{"compound": "Li2BaSiTe4", "space_group": "I-42m", "system": "(110) surface", "method": "DFT-r2SCAN", "γ_surf [J/m2]": 0.3}
{"compound": "CdBeS2", "space_group": "I-42d, no. 122", "method": "r2SCAN+rVV10", "E_form [eV per atom]": -1.0}
{"compound": "La2Ni4AlSi3", "space_group": "P-4m2, no. 115", "method": "DFT-r2SCAN", "calculated electronic band gap [eV]": 0.0}
{"compound": "Mn2AlSi", "space_group": "I4/mmm", "system": "(112) surface", "method": "DFT-r2SCAN", "γ_surf [J/m2]": 1.4}
{"compound": "C3N3Cl3", "space_group": "C2/c, no. 15", "system": "(1 0 0) facet", "method": "r2SCAN+D4", "γ_surf [J/m2]": 0.1}
{"compound": "Cr3Ge", "space_group": "Pm-3n", "method": "DFT-PBEsol", "mean atomic volume [Å^3/atom]": 12}
{"compound": "NbFeSi", "space_group": "Pnma", "system": "no spin", "method": "DFT-r2SCAN", "ρ_calc [g/cm3]": 7.35, "cohesive energy per atom [eV per atom]": 5.74, "density of states at the Fermi level [per eV per atom]": 0.759}
{"compound": "ScTe", "space_group": "P6_3/mmc, no. 194", "method": "the RPA on the bulk modulus (on r2SCAN's orbitals)", "RPA bulk modulus [GPa]": 69.9}